InGaZnO4 in the amorphous phase, In atom (bonded to 5 O; 3.86 Å from the defect) at interstitial H (charge -1; as H on metal; nearest metals Zn at 1.7 Å, In at 1.9 Å, Zn at 2.7 Å, In at 2.9 Å and Ga at 3.3 Å) / HSE06 on r2SCAN geometries (remark: such values missed their lab check, which had only other elements; a learned potential made the glass; usually not the lowest form at this charge; includes a lasting rearrangement of the glass) / indium-115 quadrupolar coupling C_Q: -102 MHz